DFT results

Formula & Theory & Remark & Result \\
\hline
Ti interstitial impurity inside a free-standing trigonal-prismatic (2H) MoSe2 monolayer & r²SCAN+rVV10 & the same atoms are lower as another defect; not checked against measurements & formation energy when neutral (from hcp Ti) 2.40 eV \\
Re_Mo–H_ad complex in free-standing monolayer 2H-MoS2 & r²SCAN+rVV10 & a lower bound, as the guest's own compounds aren't counted; not checked against measurements & formation energy when neutral (Mo-rich, with Re from hcp Re and H from H2 gas) 2.74 eV; formation energy when neutral (S-rich, with Re from hcp Re and H from H2 gas) -0.04 eV \\
chromium atom replacing tungsten in a free-standing 2H-WS2 monolayer & DFT-HSE06 & a hybrid suits the metal reservoir poorly; a lower bound, as the guest's own compounds aren't counted; not checked against measurements & formation energy when neutral (W-rich, with Cr from bcc Cr) 1.64 eV; formation energy when neutral (S-rich, with Cr from bcc Cr) -1.10 eV \\
an adatom of Ti on free-standing monolayer 2H-WSe2 & DFT-HSE06 & the same atoms are lower as another defect; not checked against measurements & formation energy when neutral (from hcp Ti) 3.16 eV \\